DFT results

Task: estimate the PBEsol result for the band of the Si-N stretch of NH bonded to Hf and Si (one mode per cell) at the reacting site after the step N-Hf(NH2)(NMe2)2* + NH3 → N-Hf(NH2)2(NMe2)* + HNMe2 (earlier: Hf(NMe2)4 binds at N-H and loses NMe2 as HNMe2, then NH3 replaces the grafted group's NMe2 with NH2, releasing HNMe2) on β-Si3N4(0001) covered with NH2 (6.0 nm⁻²) and NH (6.0 nm⁻²) (1.5 nm² surface cell) (remark: not checked against measurements; another conformer than in r2SCAN+rVV10; the product may have lower forms).
Answer: surface-normal component of the infrared intensity per cell 17 km/mol